Computed values

double perovskite barium indium niobate by r2SCAN -> r2SCAN electronic dielectric constant 4.53